Simulation summary

Q: What does r2SCAN ΔSCF give for Al on Ga's site next to interstitial H in wurtzite GaN (space group P63mc) (charge +1, atom: Al with 4 N at 1.87 to 1.90 Å, part of the defect) (remark: such values missed their lab check, which had only other elements)?
A: The Al 2p XPS chemical shift vs. Al on the Ga site (q = 0) is 0.39 eV, the initial-state term of ΔE_B(Al 2p) (reference: Al on the Ga site, defect charge 0) is 0.36 eV and the final-state contribution to the Al 2p core-level shift relative to Al on the Ga site in charge state 0 is 0.03 eV.

Task: estimate the G₀W₀@r2SCAN + r2SCAN relaxation energies result for a Be-for-In substitution (Be_In) in ZnInGaO₄ (space group R3m) (remark: a charge may not be stable; the host's gap may be too narrow; the carriers probably lie mostly on the host's atoms; not converged with the cell's size; not checked against measurements).
Answer: charge-state transition level (2+/+) referenced to the VBM 0.87 eV

Q: What does r2SCAN ΔSCF give for an O atom (neighbours Ga at 1.79 Å (which has 4 O), In at 2.13 Å (5 O), In at 2.17 Å (4 O); 2.68 Å from the defect) at an O vacancy (charge 0; the missing O was bonded to 1 In, 2 Ga and 1 Zn; nearest metals Ga at 1.5 Å, In at 1.9 Å, Zn at 2.0 Å, Ga at 2.4 Å and In at 3.2 Å) in amorphous phase of In-Ga-Zn-O with 2:1:3 cation stoichiometry (remark: not checked against measurements; a learned potential made the glass)?
A: The O 1s core-level shift (CLS) from the mean O binding energy in the pristine film is -0.34 eV.

Task: estimate the r2SCAN on r2SCAN+rVV10 geometries result for one He atom in amorphous GeS2 (at one cell's bottleneck, centred 2.25 Å from the nearest atom of the undisturbed glass, closest contact He to S 2.66 Å) (remark: not checked against measurements; a learned potential made the glass).
Answer: permeation barrier (highest point on the lowest-barrier path through the glass, relative to the free gas) 0.38 eV and percolation barrier for diffusion through the glass, measured from the deepest site 0.38 eV

Task: estimate the LDA result for wurtzite Al₀.₇₅Sc₀.₂₅N doped with 8.33% Y on the cation sites ((0001) growth plane, +1% biaxial strain, disorder represented by a single quasi-random Al₃₂Sc₁₂Y₄N₄₈ supercell) (remark: not checked against measurements).
Answer: ε_11^S (static, ⊥ c) 10.20 and ε_33^S (static) 14.85

Task: estimate the RPBE on rescaled r2SCAN geometries result for a freestanding 0.51-nm-thick (101̄0)-oriented thin film of WC (space group P6̄m2) (4 atomic layers thick, inequivalent surfaces, C termination on top, current in the [12̄10] direction at 300 K) (remark: not checked against measurements; functionals differ widely on its moments).
Answer: width-normalized ballistic conductance 9.59 G₀/nm, area-normalized ballistic conductance 1.46 ×10¹⁵ S/m², ballistic conductance per unit area normalised by its bulk value 5.32, electrical conductivity normalized to the bulk value for the same constant relaxation time 4.92 and majority-spin fraction of the ballistic conductance 47 %

Task: estimate the rev-vdW-DF2//r2SCAN+rVV10 result for the removal of one surface atom as Mo(g) on N/Mo(100) with 10.1 N atoms nm⁻² adsorbed on the originally clean surface (0.79 nm² slab cell) (remark: not checked against measurements; a rebuilt layer, which a real surface needn't reach; an upper bound; r2SCAN+rVV10's magnetism here may be an artefact).
Answer: ΔE_removal at the most favorable site found, with any ligands drawn from the surface 7.71 eV

Task: estimate the one-shot HSE06 on r2SCAN+rVV10 orbitals and geometries result for an isolated slab with 8 metal-atom layers built from bulk ferroelectric Pca21 ZrO₂ in the (011) orientation (polar axis c, with 1 × (O added as a peroxide) on each face per 38 Å² cell, faces named by its polarization as cut) (remark: not checked against measurements).
Answer: bulk energy difference ΔE, parent phase minus monoclinic (P21/c) phase 62.4 meV per cation

Q: What does LDA give for wurtzite AlN co-doped with Ga (16.7% of cation sites) and Gd (16.7% of cation sites) (cell and ions relaxed to zero stress, single Al₃₂Ga₈Gd₈N₄₈ SQS cell)?
A: The longitudinal acoustic velocity along c (open circuit) is 7.93 km/s.

Q: What does RPBE give for Zn at the (11-21)[1-100] symmetric tilt grain boundary in hcp Ru (one solute atom per 0.84 nm²) (remark: only its sign in r2SCAN was checked against measurements)?
A: The ΔW_sep per solute atom (Rice-Wang), solute at the most stable site of either fracture surface, negative for embrittlement is -1.24 eV.

Task: estimate the HSE06 result for the complex formed by a P-for-Si substitution and a N vacancy (P_Si–V_N) in beta-Si₃N₄ (space group P6₃/m) (charge +1, spin 1/2, on the N site with 3 Si at a mean 1.74 Å, about C1 symmetry, nucleus: Si with 3 N at 1.72 to 1.75 Å, 3.1 Å from the atom with the most spin) (remark: this charge is never the stable one).
Answer: N↑ − N↓ in the atom's Voronoi cell 0.142 electrons, l = 0 projected spin population in the atom's PAW sphere 0.015 electrons, N_p↑ − N_p↓ in the atom's PAW sphere 0.035 electrons and d-orbital spin population in the atom's PAW sphere 0.010 electrons

Q: What does transition-state theory on ωB97M-V//r2SCAN+rVV10 give for the reaction CF3C2H4SH → C3H4F3S* + H* (by S-H scission, opening one of the surface's Si-O bonds) on amorphous SiO2 with 4.1 OH per nm² (1.45 nm² cell, gas at 10 Pa) (remark: r2SCAN+rVV10 missed its lab check on sticking probabilities; a lower path may exist; one patch of a glass that a learned potential made; the product can fall back, so it assumes a further step that takes 1 s; the slab has a lower form; with estimated vibrations)?
A: The log₁₀ of the net reaction rate per surface site (s⁻¹) at 150 °C, side reactions ignored is -12.8, the log₁₀ of the net reaction rate per surface site (s⁻¹) at 250 °C, side reactions ignored is -10.7, the log₁₀ of the net reaction rate per surface site (s⁻¹) at 350 °C, side reactions ignored is -10.6 and the log₁₀ of the net reaction rate per surface site (s⁻¹) at 450 °C, side reactions ignored is -11.1.